Calculated properties

When a Hf atom (bonded to 5 O at 1.94 to 2.15 Å; 2.2 Å from the defect's centre; 0.8 Å into the amorphous HfO2 from the interface) at an O vacancy (charge +1; spin moment 1 μB; 2.7 Å into the amorphous HfO2 from the interface) in a stack of amorphous HfO2 on amorphous SiO2 is calculated with PBEsol ΔSCF on HSE06 geometries (remark: atoms' shifts narrowly missed their lab check; one small model of the interface; the mean of any spin-split line; includes a wider rearrangement of the stack; includes a move of the unpaired electrons, which photoemission may not show; the frozen core made Hf's shifts 21% too large in test molecules), the Hf 4f CLS vs. mean BE inside defect-free a-HfO$_{2}$ is -0.14 eV.